Within PET-MAD-S 1.6 (machine-learned potential), a neutral Te vacancy in PtSeTe (P3m1) (27-atom cell, from the pure elements) (remark: doubtful: it includes the strain energy of another functional's geometry) is found to have a defect formation energy of 2.12 eV.
Within hybrid DFT (HSE06), Pb substituting for In (12-fold site) in LaFeIn5 (P4/mmm) (1 in 20) (remark: not the ground state; doubtful: it includes the strain energy of another functional's geometry) is found to have a substitution energy of -0.07 eV.
Within hybrid DFT (HSE06), monoclinic Sr4Sn2Sb3P (Cm) is found to have an energy of mixing ΔE_mix (reference states: Sr2SnSb2 and Sr2SnP2, both in space group Cmc21) of 29.64 meV atom⁻¹.
Within hybrid DFT (HSE06), the monoclinic AuAsTe(010) surface (Cm) (10.0 Å thick layer) (remark: doubtful: it includes the strain energy of another functional's geometry) is found to have an E_surf of 0.70 J/m².
A Ge-for-Si substitution in Cr3Si-type Nb3Si (substitution level 1/8) was studied in r²SCAN+SOC, where its substitution energy equals 0.29 eV.
Within DFT (r2SCAN), the orthorhombic CaZn2GaAl(100) surface (Imm2) (6.1 Å thick layer) is found to have a ⟨dNN⟩ of 2.626 angstrom, a film thickness (nucleus to nucleus) of 4.351 angstrom and a smallest interatomic separation of 2.430 angstrom.
hexagonal CoAl3 (P63/mmc) was studied in WC, where its theoretical bandgap equals 0.00 eV.
Within DFT (PBEsol), a slab model of the (110) surface of Ag3Al7 (approximately 12 Å thick, {551} in cubic notation, with tin replacing the outermost aluminum) is found to have a ⟨dNN⟩ of 2.765 angstrom, a thickness between the outermost atoms of 12.36 angstrom and a first-neighbor distance from a substitutional site to the film's host atoms of 2.898 angstrom.
the triclinic Cu3Nb2O8(010) surface (P-1) (14.4 Å thick layer) was studied in vdW-DF2 (remark: not the ground state; doubtful), where its electron work function equals 4.08 eV.
Within hybrid DFT (HSE06), a neutral Ti vacancy (6-fold site) in Ti5Ga3 (C2/c) (32-atom cell) is found to have a density of states N(E) averaged over approximately EF ± 0.4 eV of 0.411 states/eV per atom, a DOS spin polarization near EF of 2.38 %, a total spin moment ms of the cell of 17.25 μ_B and a max. atomic spin moment ms of 0.889 μ_B.
the trigonal NbTi2C3(10-10) surface (P-3m1) (13.3 Å thick layer) was studied in hybrid DFT (HSE06), where its density of states N(E) averaged over approximately EF ± 0.2 eV equals 0.137 states/eV per atom.
Within DFT-LDA, monoclinic Na2LaSbTe4 (P2/m) is found to have a volume per atom of 31.5 A^3/atom.
Within rVV10, monoclinic SnTiNb2S8 (C2) is found to have a heat of formation of -1.01 eV atom⁻¹.
Ga6AlN7 (Cm) was studied in r²SCAN0, where its theoretical largest Eg near the Fermi energy equals 4.347 eV and its theoretical energy gap between occupied and unoccupied states equals 4.347 eV.
Within hybrid DFT (HSE06), a neutral Fe antisite on the S site in trigonal RbFeS2O8 (P-3) (cell size N_atoms = 36) (remark: not the ground state) is found to have a theoretical largest Eg near the Fermi energy of 3.094 eV, a theoretical energy gap between occupied and unoccupied states of 3.094 eV, a total spin moment ms of the cell of 17 μ_B and a max. atomic spin moment ms of 4.200 μ_B.
Within HISS+SOC, trigonal MgPb2S2Se (P3m1) is found to have a theoretical largest Eg near the Fermi energy of 0.783 eV and a theoretical energy gap between occupied and unoccupied states of 0.783 eV.
Within HSE12, the (110) surface plane of tetragonal ZnBr2 (zinc bromide) (I-42d) (10.2 Å thick layer) is found to have an ionization energy of 8.19 eV.
orthorhombic LiFeN (Pmn21) was studied in MACE-MPA-0 (machine-learned potential) (remark: without LO-TO splitting), where its top zone-centre optical mode equals 468 cm-1.
Within hybrid DFT (HSE06), InGa3P3Sb (P3m1) (remark: doubtful: the gap is so narrow that the bands may be inverted) is found to have a harmonic average of the effective mass of holes over crystal directions of 0.192 m0.
BaZrPd2Sb2 (P-3m1) was studied in DFT (r2SCAN), where its volume per atom equals 24.9 A^3/atom.
monoclinic CaMg6Cu6 (C2/m) was studied in optB88-vdW, where its density of states N(E) averaged over approximately EF ± 0.4 eV equals 0.408 states/eV per atom.
hexagonal IrCo6 (P-6m2) was studied in DFT (r2SCAN), where its density of states N(E) averaged over approximately EF ± 0.4 eV equals 0.882 states/eV per atom, its DOS spin polarization near EF equals -51.86 % and its max. atomic spin moment ms equals 1.901 μ_B.
Pd substituting for Sn in L12 Pt3Sn (Pm-3m) (1 in 8) was studied in r²SCAN+rVV10, where its substitution energy equals 1.90 eV.
Within hybrid DFT (HSE06), the (010) surface of MnFeS3 (P21/m) (11.3 Å film) is found to have a total magnetic moment per atom of 1.11 Bohr magnetons per atom.